Computed values

C40 molybdenum disilicide, phosphorus interstitial defect, Δμi = 0 for all elements, relative to the elemental phases by HSE (remark: an unsure finite-size correction; a lower state may be missing; not checked against measurements) -> E_form at the VBM (q = +1) 6.85 eV
ferroelectric LiTaO3 [R3c], Er on Ta's site, in the growth that favours it most, with chemical potentials relative to the elements of -8.34 eV for Er and -8.51 eV for Ta by r2SCAN with HSE06 band edges + a polaron self-interaction correction (remark: the guest's 4f shell is frozen; not checked against measurements) -> E_form at the VBM (q = -1) 5.56 eV